r²SCAN+rVV10 predicts that rock salt AlN with Ca on 8.33% of the cation sites and Si on 8.33% of the cation sites (stress-free, one quasi-random Al40Ca4Si4N48 cell) has a mean Al charge state from Bader partitioning, positive for electron loss of 2.53 e, a mean Si charge state from Bader partitioning, positive for electron loss of 3.11 e, a mean Ca charge state from Bader partitioning, positive for electron loss of 1.37 e and a mean N charge state from Bader partitioning, positive for electron loss of -2.48 e. r²SCAN+rVV10 predicts that wz-Al$_{0.67}$Sc$_{0.33}$N with a cation-site Ga concentration of 8.33% ((0001) film, -1% biaxial strain, one Al$_{28}$Sc$_{16}$Ga$_{4}$N$_{48}$ SQS) has a mean Al charge state from Bader partitioning, positive for electron loss of 2.49 e, a mean Sc charge state from Bader partitioning, positive for electron loss of 1.88 e, a mean Ga charge state from Bader partitioning, positive for electron loss of 1.63 e and a mean N charge state from Bader partitioning, positive for electron loss of -2.22 e.